With HSE06, we obtain for Ba(NH₃)₂Br₂ in R-3m a theoretical monolayer bandgap Eg of 5.11 eV.
With HSE06, we obtain for Pd₂CrO₆ in P-1 a theoretical monolayer bandgap Eg of 1.83 eV.
Calculations on Cu₂MoS₄ in I-42m with HSE06 yield a theoretical monolayer bandgap Eg of 2.09 eV.
With HSE06, we obtain for C6H4CuN6O4 in C2/m a theoretical monolayer bandgap Eg of 3.47 eV.
With HSE06, we obtain for TiGeSe4 in Cmc21 a theoretical monolayer bandgap Eg of 1.40 eV.
Calculations on Pb4La2O7 in P-1 with HSE06 yield a theoretical monolayer bandgap Eg of 3.56 eV.
Calculations on LaPtCl in R-3m with HSE06 yield a theoretical monolayer bandgap Eg of 1.49 eV.
With HSE06, we obtain for Co(OH)₂ in C2/m a theoretical monolayer bandgap Eg of 2.86 eV.
With r2SCAN+rVV10, we obtain for Mg₂Ga₂Se₃S₂ in P-3m1 a theoretical monolayer bandgap Eg of 1.37 eV.
Calculations on UGeSe₄ in P2/m with HSE06 yield a theoretical monolayer bandgap Eg of 0.93 eV.
With r2SCAN+rVV10, we obtain for AgMnP2S6 in C2 a theoretical monolayer bandgap Eg of 0.16 eV.
With HSE06, we obtain for C₈H₁₈Cd₂Cl₄N₂O₆ in P2₁/c a theoretical monolayer bandgap Eg of 5.40 eV.